With r2SCAN+rVV10, we obtain for NaAgHgBr4 (space group Imma) a calculated smallest same-k valence-to-conduction gap with SOC of 1.13 eV.

With r2SCAN+rVV10, we obtain for C6H12N6O8Pt (space group P21/c) a calculated smallest same-k valence-to-conduction gap with SOC of 1.61 eV.

Calculations on InRb3I4 (space group Cmmm, orthorhombic) with r2SCAN+rVV10 yield a calculated smallest same-k valence-to-conduction gap with SOC of 3.17 eV.

With r2SCAN+rVV10, we obtain for C8H16O5Sn (space group C2/c, monoclinic) a calculated smallest same-k valence-to-conduction gap with SOC of 3.63 eV.